Computed values

Q: What does HSE06 give for an Y–F defect pair (Y$_\text{Zr}$–F$_\text{O}$) in ordered Hf$_{0.5}$Zr$_{0.5}$O$_{2}$ (Pc) (polar orthorhombic phase, Hf and Zr in alternate (001) planes, charge +1, spin 1/2, on the O site with 1 Hf and 2 Zr at a mean 2.11 Å, about C1 symmetry, nucleus: Hf with 7 O at 2.09 to 2.24 Å, 2.12 Å from the atom with the most spin) (remark: a lower, rearranged state exists)?
A: The ∫(ρ↑ − ρ↓) dV over the atom's Voronoi cell is -0.010 electrons, the atomic s spin population ρ$_{s}$ (PAW sphere) is -0.001 electrons, the l = 1 component of the spin population in the atom's PAW sphere is -0.001 electrons and the atomic d spin population ρ$_{d}$ (PAW sphere) is -0.010 electrons.

Task: estimate the HSE06 result for a substitutional Te impurity at the S site in triclinic ordered GeSe$_{0.25}$S$_{0.75}$ (P$\bar{1}$) (ordered alloy, Wyckoff position 2i, CN = 3 (Ge), d$_{avg}$ = 2.43 Å, Δμ = 0 relative to the pure elements) (remark: not checked against measurements).
Answer: defect formation enthalpy with the Fermi energy at midgap 0.68 eV, most stable charge state with the Fermi level at midgap 0.00 e and energy of formation for net charge 0 with the electron chemical potential at the VBM 0.68 eV

Q: What does HISS give for a vacancy–C defect pair (V$_\text{O}$–C$_\text{Si}$) in α-quartz SiO$_{2}$ (total spin moment of 0 μB in the +2 charge state and 1 μB in the +1 charge state, with a metastable structure in the +2 charge state) (remark: one charge is never the lowest (negative U); such values missed their lab check)?
A: The energy released on relaxing charge state +2 from the equilibrium geometry of charge state +1 to its own is 2.43 eV and the energy released on relaxing charge state +1 from the equilibrium geometry of charge state +2 to its own is 3.05 eV.

Task: estimate the PBEsol ΔSCF on r2SCAN+rVV10 geometries result for a C atom (in C2H5O; bonded to 2 H, O and C) of reacted EtOH (split into C2H5O (on Ta) and H (on Ta)) on bare θ-TaN(0001), ending in Ta (adsorbate coverage of 1.12 per nm²) (remark: not checked against measurements; the surface is metastable, as it has a lower form; other products may be lower).
Answer: core-level C 1s binding-energy shift (relative to C bonded to 2 H, O and C in gaseous EtOH, after adding the adsorbate-free surface's work function) -0.75 eV

Task: estimate the rev-vdW-DF2 result for the reaction Rh(C2H4)2(acac)* → Rh(C2H4)(acac)* + C2H4* on Rh(211) precovered with 11.2 B per nm² (1.78 nm² cell, acac: acetylacetonate) (remark: this method missed its lab check on clean surfaces' barriers; DFT didn't follow the whole path; it binds differently on the clean surface).
Answer: transition-state destabilisation relative to the clean surface, both energies referenced to the gas (positive = less stable) -0.20 eV

Task: estimate the rev-vdW-DF2 result for the band of the antisymmetric deformation of CH3 bonded to N (4 modes per cell) at the reacting site after the step SiMe3(NMe2) → SiMe3* + NMe2* on pristine Au(111) (slab model with a cell area of 1.2 nm²) (remark: such values missed their lab check in r2SCAN+rVV10; the real surface's full reconstruction is left out; the product may have lower forms).
Answer: intensity-weighted centroid of the harmonic frequencies 1420 cm-1

Q: What does optB86b-vdW on r2SCAN geometries give for vacancy-mediated migration of Sc in trigonal Nb$_{2}$N (P$\bar{3}$1m) (occupying the Nb lattice site, associated with a missing Nb atom) (remark: not checked against measurements; activation energies built on it missed their lab check)?
A: The barrier to migration parallel to the (001) plane is 3.11 eV, the upper bound on the 3D migration barrier is 3.60 eV and the maximum saddle-point energy of the dopant-moving jumps, with the lowest dopant–vacancy pair as zero is 2.29 eV.

Task: estimate the r2SCAN with semicore states result for an O atom (bonded to 2 Ga and 2 Zn at 1.91 to 2.01 Å) in non-crystalline Ga-Zn oxide of metal composition Ga:Zn = 1:1 (non-defective cell, melt-quench realization 8) (remark: such values missed their lab check; a learned potential made the glass; the sign means little, as η is near 1).
Answer: ¹⁷O quadrupole coupling constant (C_Q) 1.94 MHz